Simulation summary

SevenNet-0 (machine-learned potential) predicts that Mg4CuGa (space group C2/c) has a GH of 9.80 GPa, an aggregate Young's modulus Y (VRH) of 27.16 GPa, a Poisson's ratio from the Hill-averaged bulk and shear moduli of 0.385, a polycrystalline P-wave velocity of 4.053 km/s, a shear sound speed (polycrystalline) of 1.750 km/s and a θD^el of 217.1 K.
MACE-MPA-0 (machine-learned potential) predicts that CuNiV2O7 (space group Cc) has a GH of 25.33 GPa, an aggregate Young's modulus Y (VRH) of 66.60 GPa, a frequency of the highest optical mode at Γ in the computed cell of 895.8 cm⁻¹, a mixing energy relative to Cu2V2O7 and Ni2V2O7 in the C2/c structure of 9.812 meV/atom, a Poisson's ratio from the Hill-averaged bulk and shear moduli of 0.315 and a polycrystalline P-wave velocity of 5.063 km/s.